According to MACE-MPA-0 (machine-learned potential), Sn on the In site (Sn(In)) in In2Zr9Sc (P4/mmm, No. 123) (substituted fraction x = 1/4) has a ΔE_sub of -0.5 eV.
According to hybrid DFT (HSE06), a (1 1 0)-oriented In4PtSc5 surface (P4/mmm, No. 123) (9.2 Å thick film) (remark: doubtful: it includes the strain energy of another functional's geometry) has a surface energy σ of 1.0 J m-2.
At the DFT-PBEsol level, Bi on the Te site (Bi(Te)) in Ga2Se2Te (I41md, No. 109) (substituted fraction x = 1/6) shows a ΔE_sub of 1.2 eV.
At the optB88-vdW level, a (1 0 0)-oriented Ca3Sr2Ba4 surface (C2/m, No. 12) (9.4 Å thick film) shows an electron work function of 2.4 eV.
According to WC, a (1 1 0)-oriented InCuRhZr surface (F-43m, No. 216) (6.8 Å thick film) (remark: doubtful: it includes the strain energy of another functional's geometry) has a surface energy σ of 1.7 J m-2.
At the hybrid DFT (HSE06) level, Na2FrSbS4 (I-42m, No. 121) shows an E_form of -0.9 eV/atom.
At the DFT (r2SCAN) level, a (10-10)-oriented AlNbZrC surface (P-3m1, No. 164) (8.3 Å thick film) shows an electron work function of 3.9 eV.
At the HISS level, In on the Ta site (In(Ta)) in γ-Ta2Ba4O9 (P63/m, No. 176) (substituted fraction x = 1/4) shows a theoretical widest DOS gap near the Fermi level EF of 2.778 eV, a theoretical HOMO-LUMO gap of 1.965 eV, a total spin magnetic moment of the cell of 2 μ_B and a maximum atom-resolved spin moment of 0.657 μ_B.
According to DFT (r2SCAN), a sheet of Hf2VSnS8 (P2/m) (1 layer) has a net magnetic moment μ of 0.1 μB/atom.
According to hybrid DFT (HSE06), Ge on the Sn site (Ge(Sn)) in SnMg2SrSi (I4mm, No. 107) (substituted fraction x = 1/5) has a ΔE_sub of -0.1 eV.
At the hybrid DFT (HSE06) level, a neutral interstitial Xe atom (Xe(i)) in TiCa2O4 (Fddd, No. 70) (cell size N_atoms = 28) shows a theoretical widest DOS gap near the Fermi level EF of 5.191 eV and a theoretical HOMO-LUMO gap of 5.191 eV.
At the hybrid DFT (HSE06) level, Zn2CdTe3 (Cmc21, No. 36) shows a theoretical lowest direct bandgap of 1.928 eV and a directional harmonic mean hole mass ⟨1/mh*⟩⁻¹ of 0.282 mₑ.